## SiC in P-6m2, no. 187
non-SCC DFTB (tight binding) results
ΔE relative to R3m: 1311 meV atom⁻¹